Computed values

Calculations on ScC3N5 [Imm2] with r2SCAN+rVV10 yield a calculated band gap of 2.1 eV.
Calculations on Fe3(PO4)(OH)6·3H2O [R3m, rhombohedral] with HSE06+D3 yield a calculated band gap of 3.4 eV.